Computed values

monoclinic NbNdO4 (space group P2/c), start: r²SCAN
functional: GW (G0W0 from r²SCAN)
remark: 4f levels left out
calculated band gap: 5.5 eV

hexagonal SiAs2O7 (space group P63/m)
functional: G0W0 with spin-orbit coupling
calculated band gap: 7.0 eV

rhombohedral SnSbSe3 (space group R3m)
functional: r²SCAN+rVV10
calculated band gap: 0.0 eV

hexagonal Ti4GeB4N (space group P-6m2)
functional: r2SCAN meta-GGA
calculated band gap: 0.0 eV

rhombohedral ZnMgAsI (space group R-3m)
functional: r2SCAN meta-GGA
calculated band gap: 1.3 eV

triclinic In2CaSrBa2Sb2O12 (space group P1)
functional: HSE06 hybrid DFT
calculated band gap: 3.3 eV

V2Mo (space group P-3m1), no spin
functional: r2SCAN meta-GGA
calculated band gap: 0.0 eV

monoclinic ReRb3O5 (space group P2/c)
functional: r²SCAN0
calculated band gap: 5.4 eV

tetragonal Sn2La4O (space group I4/mmm)
functional: r2SCAN meta-GGA
calculated band gap: 0.0 eV

Be2GeSiN4 (space group Pmc21)
functional: HSE06 hybrid DFT
calculated band gap: 5.9 eV

monoclinic GaScLa2O6 (space group P21/c)
functional: HSE06 hybrid DFT
calculated band gap: 6.2 eV

tetragonal Zn2GeAs2I2 (space group P-4m2)
functional: HSE06 hybrid DFT
calculated band gap: 1.2 eV